DFT results

Y2Os2Rh3B4 (Fmmm) by DFT (r2SCAN) → net spin moment 0.00 μB per atom
PdAg<sub>2</sub>Br<sub>2</sub>Cl<sub>4</sub> (Pnnm, orthorhombic) by DFT (r2SCAN) → net spin moment 0.00 μB per atom
Mo<sub>2</sub>W<sub>2</sub>Na<sub>3</sub>O<sub>13</sub> (I4/mmm, tetragonal) by DFT (r2SCAN) → net spin moment 0.00 μB per atom
Sn<sub>3</sub>Al<sub>3</sub>Yb<sub>2</sub> (Immm, orthorhombic) by DFT (r2SCAN) → net spin moment 0.00 μB per atom
V<sub>2</sub>NaO<sub>3</sub> (Cmc2<sub>1</sub>, orthorhombic) by r2SCAN+U → net spin moment 0.00 μB per atom
BiBaO<sub>2</sub>Cl (Cmcm, orthorhombic) by r2SCANh → net spin moment 0.00 μB per atom
Ta<sub>3</sub>K<sub>2</sub>Cl<sub>9</sub> (C2/m, monoclinic) by rev-vdW-DF2 → net spin moment 0.00 μB per atom
Fe<sub>4</sub>Zr<sub>8</sub>B (Fd-3m, cubic) by DFT-PBEsol (remark: the magnetic order is undecided) → net spin moment 0.00 μB per atom
CoFeCrO4 (Imma) by r2SCAN+U → net spin moment 0.14 μB per atom [measured: CoFeCrO4 (spinel, Fd-3m): saturation moment per atom 0.143 μB]
Ba3(BO3)As (P63/mmc) by DFT-PBE → net spin moment 0.00 μB per atom
ZnCo<sub>2</sub>Mn<sub>3</sub>Sb<sub>3</sub> (Imm2, orthorhombic) by DFT (r2SCAN) → net spin moment 1.34 μB per atom
defect chalcopyrite cadmium indium selenide (I-4, tetragonal) by DFT (r2SCAN) → net spin moment 0.00 μB per atom